First-principles data

[scalar-relativistic PBE0] Cr + Kr system (two neutral atoms in free space), lowest electronic state found, relative to the separated-atom limit (remark: not checked against measurements): interaction energy (0.25 Å apart) = 9070.3 eV, interaction energy (0.3 Å apart) = 5958.5 eV, interaction energy (0.35 Å apart) = 4090.4 eV, interaction energy (0.4 Å apart) = 2786.1 eV, interaction energy (0.45 Å apart) = 1963.5 eV, interaction energy (0.5 Å apart) = 1432.7 eV
[scalar-relativistic CCSD(T)] an isolated pair of neutral Ba and Pb atoms, lowest electronic state found, relative to the separate atoms (remark: not checked against measurements; less sure, as one determinant describes the pair poorly): interaction energy (0.7 Å apart) = 1591.0 eV
[scalar-relativistic MP2] Ag + Pb system (two neutral atoms in free space), lowest electronic state found, relative to the separated-atom limit (remark: not checked against measurements; lacks spin-orbit coupling, which matters here): interaction energy (2 Å apart) = 2.133 eV, interaction energy (2.2 Å apart) = -0.443 eV, interaction energy (2.4 Å apart) = -1.397 eV
[scalar-relativistic PBE0] Y + Ir system (two neutral atoms in free space), lowest electronic state found, relative to the separated-atom limit (remark: not checked against measurements; lacks spin-orbit coupling, which matters here): interaction energy (1.1 Å apart) = 137.9 eV, interaction energy (1.2 Å apart) = 83.03 eV, interaction energy (1.3 Å apart) = 48.90 eV, interaction energy (1.4 Å apart) = 27.48 eV, interaction energy (1.5 Å apart) = 14.06 eV, interaction energy (1.6 Å apart) = 5.750 eV
[scalar-relativistic MP2] Ti + Pt system (two neutral atoms in free space), lowest electronic state found, relative to the separated-atom limit (remark: not checked against measurements; lacks spin-orbit coupling, which matters here): interaction energy (1 Å apart) = 139.2 eV, interaction energy (1.1 Å apart) = 83.11 eV, interaction energy (1.2 Å apart) = 48.68 eV, interaction energy (1.3 Å apart) = 27.47 eV, interaction energy (2 Å apart) = -4.518 eV
[scalar-relativistic CCSD(T)] Rh + Pb system (two neutral atoms in free space), lowest electronic state found, relative to the separated-atom limit (remark: not checked against measurements; lacks spin-orbit coupling, which matters here; less sure, as one determinant describes the pair poorly): interaction energy (2.4 Å apart) = -2.540 eV
[scalar-relativistic Hartree-Fock] Sc + Tl system (two neutral atoms in free space), lowest electronic state found, relative to the separated-atom limit (remark: not checked against measurements): interaction energy (0.7 Å apart) = 752.6 eV, interaction energy (0.8 Å apart) = 453.1 eV, interaction energy (0.9 Å apart) = 285.6 eV
[scalar-relativistic Hartree-Fock] Mn + Tc system (two neutral atoms in free space), lowest electronic state found, relative to the separated-atom limit (remark: not checked against measurements): interaction energy (1.2 Å apart) = 42.51 eV, interaction energy (1.3 Å apart) = 28.37 eV, interaction energy (1.4 Å apart) = 20.29 eV, interaction energy (1.5 Å apart) = 15.25 eV, interaction energy (1.6 Å apart) = 11.54 eV, interaction energy (1.8 Å apart) = 6.429 eV